CN3Nb2Ta2(0 1 0) surface in C2/m, d_slab = 6.0 Å | DFT (r2SCAN) | density of states within about 0.2 eV of the Fermi level: 0.502 states/eV per atom